Q: What does r2SCAN meta-GGA give for Pt3IrCa2Si4 (space group C222, #21)?
A: The near-Fermi-level density of states (DOS, window half-width ≈ 0.4 eV) is 0.330 states/eV per atom.

Task: estimate the SOGGA result for a (001) slab of BiZnTi (thickness ≈ 14 Å, indexed as {001} in the underlying tetragonal cell, Sb substituted for the outermost Bi).
Answer: near-Fermi-level density of states (DOS, window half-width ≈ 0.2 eV) 0.629 states/eV per atom

Task: estimate the r2SCAN+rVV10 result for CrNb2TaN2 (space group P4/nmm, #129).
Answer: near-Fermi-level density of states (DOS, window half-width ≈ 0.4 eV) 0.481 states/eV per atom

Q: What does DFT (PBEsol) give for In2ScY2 (space group P4/mbm, #127)?
A: The atomic volume is 26 Å³ per atom.

Task: estimate the r2SCAN meta-GGA result for ordered Hf0.125Zr0.875N (space group C2/m, #12).
Answer: near-Fermi-level density of states (DOS, window half-width ≈ 0.4 eV) 0.326 states/eV per atom

Q: What does PBEsol+DMFT give for O1-nickel dioxide?
A: The maximum long-time d-shell magnetic moment in the paramagnetic phase is 0.012 μB and the largest instantaneous d-shell magnetic moment is 1.196 μB.

Task: estimate the r2SCAN+rVV10 result for Ta_Bi in tetradymite-type Bi2Se2Te (1/14 substitution).
Answer: a 4.252 Å, cell parameter along the c axis 29.29 Å, average nearest-neighbor distance at the 6-coordinate dopant site 2.735 Å and volume change per atom -0.995 %

Q: What does r2SCAN meta-GGA give for Mn2Fe2Pt4Ni5 (space group Cm)?
A: The atomic volume is 13 Å³ per atom.

Q: What does DFT (PBEsol) give for a neutral Ge-on-In antisite (site 6 of 6) in ZnIn6GeN8 (space group Pm) (32-atom cell, from the pure elements)?
A: The energy of formation is -0.3 eV.

Q: What does r2SCAN+D3(BJ)-ATM give for α-sodium thioantimonate?
A: The E_f is -1.0 eV/atom.

Q: What does HSE06 hybrid DFT give for neutral Zn_Cd (site 2 of 4) in ordered Mg0.125Cd0.5Zn0.375O (space group P3m1, #156) (vs. pure elements, 48 atoms/cell) (remark: doubtful: it includes the strain energy of another functional's geometry)?
A: The energy of formation is -1.2 eV.

Task: estimate the DD-RSH-CAM result for neutral Li_Sc in ScLiNa2Cl6 (space group R3, #146) (40-atom simulation cell) (remark: doubtful).
Answer: computed largest gap near E_F 4.655 eV